Computed values

Compound, Space group, Case, Functional, Remark, "Transverse orbital magnetoresistance Δρ/ρ (averaged over three axes, with field times mean free path at 100 T nm) [%]", "Transverse orbital magnetoresistance Δρ/ρ (averaged over three axes, with field times mean free path at 1000 T nm) [%]", "Longitudinal orbital magnetoresistance Δρ/ρ (averaged over three axes, with field times mean free path at 100 T nm) [%]", "Longitudinal orbital magnetoresistance Δρ/ρ (averaged over three axes, with field times mean free path at 1000 T nm) [%]"
Al, Fm-3m, r2SCAN structure, LAK + Boltzmann transport with a constant mean free path, not checked against measurements, 0.87, 20, 0.41, 7.6
AgMo6Se8, R-3, r2SCAN structure, HSE06 + Boltzmann transport with a constant mean free path, not checked against measurements, 1.3, 45, 0.80, 22
orthorhombic Y3Ge5, -, "relaxed using the r2SCAN functional, a the shortest axis and b the longest", LAK + Boltzmann transport with a constant mean free path, not checked against measurements, 3.6, 71, 1.2, 17
PdNa2H2, I4/mmm, structure optimized with r2SCAN, r2SCAN + spin-orbit coupling + Boltzmann transport with a constant mean free path, not checked against measurements, 2.2, 100, 1.4, 18
Pd3Li2B, P4_332, structure optimized with r2SCAN, PBEsol + Boltzmann transport with a constant mean free path, not checked against measurements, 3.5, 110, 1.7, 24
PtCaSi, Pnma, "r2SCAN cell and atomic positions, with c > a > b", PBEsol + Boltzmann transport with a constant mean free path, not checked against measurements, 1.8, 39, 0.83, 19
In2RhLi, Fm-3m, structure optimized with r2SCAN, HSE06 + Boltzmann transport with a constant mean free path, not checked against measurements, 0.50, 16, 0.24, 9.5
Pt2Mo-type Ni2V, -, "structure optimized with r2SCAN, axes chosen so that c > b > a", HSE06 + Boltzmann transport with a constant mean free path, not checked against measurements, 0.52, 18, 0.42, 13
AuMg3, P6_3cm, structure optimized with r2SCAN, r2SCAN + spin-orbit coupling + Boltzmann transport with a constant mean free path, not checked against measurements, 7.8, 100, 4.3, 36
SnPd5Si, P4/mmm, structure optimized with r2SCAN, r2SCAN + spin-orbit coupling + Boltzmann transport with a constant mean free path, not checked against measurements, 2.6, 61, 0.69, 17
RhTaTe4, Pmn2_1, "structure optimized with r2SCAN, axes chosen so that c > b > a", PBEsol + Boltzmann transport with a constant mean free path, "not checked against measurements; without dispersion, so weakly bound layers or chains may lie too far apart", 3.5, 130, 0.72, 7.2
Ni2SbTe2, P63/mmc, r2SCAN structure, PBEsol + Boltzmann transport with a constant mean free path, "not checked against measurements; without dispersion, so weakly bound layers or chains may lie too far apart", 1.5, 46, 0.43, 6.1